| Compound | Symmetry | Case | Method | Remark | Result |
|---|---|---|---|---|---|
| ferroelectric NaNO2 | - | (110) facet, 6.1 Å thick | DFT (PBE) | - | surface formation energy 0.10 J/m2 |
| GaAlNP | R3m, no. 160 | (11-20) facet, 5.3 Å thick | DFT (PBE) | - | mean nearest-neighbor separation 1.989 Å; extent of the slab's atomic coordinates along the surface normal 4.345 Å; smallest interatomic separation 1.811 Å |
| SbSI | Pnma, no. 62 | As-for-S substitution (As_S), 1/8 substitution | PBE+D3(BJ) | - | lattice parameter along the a axis 8.487 Å; length of lattice vector b 4.036 Å; c-axis length 10.18 Å; ⟨d⟩ from the doped site to its 3 NNs 2.741 Å; per-atom volume change ΔV/V0 0.809 % |
| Ni2HfTiO6 | R3 | - | r2SCAN meta-GGA | - | polycrystalline transverse sound velocity 3.438 km/s; θD from the mean sound velocity 521.2 K |
| BiSbSTe2 | - | two-dimensional (2D) nanosheet | r2SCAN meta-GGA | - | mean nearest-neighbor separation 2.898 Å; out-of-plane distance between the outermost atoms 6.978 Å; lattice parameter along the a axis 4.216 Å; length of lattice vector b 7.356 Å; mean S–neighbor distance (6 nearest neighbors) 2.993 Å |
| WMoN | R3m | (11-20) surface, 4.3 Å film | r2SCAN meta-GGA | - | DOS within ~0.2 eV of EF 0.723 states/eV per atom |
| LaIrP (lanthanum iridium phosphide) | I41md, no. 109 | (110) facet, 5.8 Å thick | r2SCAN meta-GGA | doubtful: it includes the strain energy of another functional's geometry | surface formation energy 1.14 J/m2 |
| Fe2PtNi | Pmmm | - | PET-OMat-S (machine-learned potential) | without LO-TO splitting | highest-frequency Γ mode without LO–TO splitting 242 cm-1 |
| WCuAl4 | Cmme | Fe substituting for Cu, 1 in 6 | DFT (PBEsol) | - | lattice parameter along the a axis 5.309 Å; length of lattice vector b 8.804 Å; c-axis length 8.654 Å; ⟨d⟩ from the doped site to its 10 NNs 2.533 Å; per-atom volume change ΔV/V0 2.502 % |
| Cd2HgS2Se | Cm, no. 8 | - | PET-MAD-S 1.6 (machine-learned potential) | - | formation energy -0.61 eV atom⁻¹ |
| intermetallic Fe3CoPtNi | Amm2, no. 38 | (010) facet, 3.7 Å thick | r2SCAN meta-GGA | - | DOS within ~0.2 eV of EF 0.959 states/eV per atom; spin polarisation of the electronic states near the Fermi level -67.00 %; maximum local spin moment 3.234 μB |
| Zr2Ti2CN3 | R-3m, no. 166 | F-for-N substitution (F_N) (next to 3 Ti and 3 Zr), 1/12 substitution | r2SCAN meta-GGA | - | substitution energy E_sub -0.35 eV |